Computed values

Calculations on Ga4Se3STe2 in Cm with PET-MAD-S 1.6 (machine-learned potential) yield a polycrystalline transverse sound velocity of 2.026 km/s and a Debye temperature Θ$_{D}$ from the average sound velocity of 219.1 K.
With PET-OMAD-S (machine-learned potential), we obtain for ordered BaMgAl$_{0.25}$Ga$_{0.75}$ in #107 a polycrystalline transverse sound velocity of 1.725 km/s and a Debye temperature Θ$_{D}$ from the average sound velocity of 184.3 K.